Computed values

GeSi5 (space group Cmc2_1), neutral point defect V_{Si} (site 5 of 5), 36-atom supercell, Ge-rich conditions by DFT (PBEsol) (remark: doubtful: it includes the strain energy of another functional's geometry) -> formation energy 3.35 eV
HfNb2CN2 (space group P-3m1), neutral Hf vacancy, 24-atom cell, from the pure elements by DFT (PBE) (remark: doubtful: it includes the strain energy of another functional's geometry) -> formation energy 1.67 eV
ordered In0.125Ga0.875As (space group P1), neutral point defect V_{Ga} (site 7 of 7), relative to the pure elements, supercell of 32 atoms by DFT (PBEsol) -> formation energy 2.91 eV
ordered NbS1.5Se0.5 (space group P3m1), neutral point defect V_{S} (site 3 of 3), relative to the pure elements, supercell of 24 atoms by PBE+D3(BJ) -> formation energy 2.84 eV
Mg3HgS3Se (space group Pm), neutral point defect V_{Se}, relative to the pure elements, supercell of 32 atoms by revTPSS (remark: doubtful: it includes the strain energy of another functional's geometry) -> formation energy 1.28 eV
InGaSe2 (space group P-6m2), neutral In vacancy, 32-atom cell, from the pure elements by PBE+D3(BJ) (remark: doubtful) -> formation energy 2.46 eV
GeSSe, neutral point defect V_{Se} in a sheet, relative to the pure elements, supercell of 36 atoms by PBE+D3(BJ) (remark: doubtful: it includes the strain energy of another functional's geometry) -> formation energy 0.03 eV
ordered Zr0.5Ti0.5N (space group P4/mmm), neutral point defect V_{Ti}, relative to the pure elements, supercell of 32 atoms by DFT (LDA) -> formation energy 3.40 eV
CsAgO (space group I4/mmm), neutral point defect Cs_{Ag}, relative to the pure elements, supercell of 36 atoms by DFT (PBE) -> formation energy -0.23 eV
Zr3C2 (space group R-3c), neutral Zr vacancy, 30-atom cell, C-rich by DFT (r2SCAN) -> formation energy 3.78 eV
LaB4C2 (space group Amm2), neutral point defect V_{C}, relative to the pure elements, supercell of 28 atoms by PET-MAD-S 1.6 (machine-learned potential) -> formation energy 0.52 eV
ordered Ge0.7Si0.3 (space group Cm), neutral point defect V_{Si} (site 1 of 2), 30-atom supercell, Ge-rich conditions by DFT (LDA) (remark: doubtful: it includes the strain energy of another functional's geometry) -> formation energy 2.62 eV